Within r²SCAN, melilite-type La$_2$Be$_2$GeO$_7$ is found to have a Be NQCC (absolute value) of 0.606 MHz, a Be NQR frequency ν$_{NQR}$ (highest line) of 0.320 MHz, a Ge-site V$_{zz}$ of 3.04 ×10²¹ V/m², a (V$_{xx}$ − V$_{yy}$)/V$_{zz}$ at the Ge site of 0.00, a Ge NQCC (absolute value) of 14.4 MHz and a Ge NQR frequency ν$_{NQR}$ (highest line) of 2.40 MHz.

Within r²SCAN, RbTaTeO$_6$ [#74] is found to have a Ta NQCC (absolute value) of 1567 MHz, a Ta NQR frequency ν$_{NQR}$ (highest line) of 328 MHz, a Te-site V$_{zz}$ of 10.6 ×10²¹ V/m² and a (V$_{xx}$ − V$_{yy}$)/V$_{zz}$ at the Te site of 0.43.

Within r²SCAN, Cs2RbAu3 [P4/mmm] is found to have a Rb NQCC (absolute value) of 4.57 MHz and a Rb NQR frequency ν$_{NQR}$ (highest line) of 2.29 MHz.

NbMnAs2 [Pnma] was studied in r²SCAN, where its Mn NQCC (absolute value) equals 10.8 MHz and its Mn NQR frequency ν$_{NQR}$ (highest line) equals 3.21 MHz.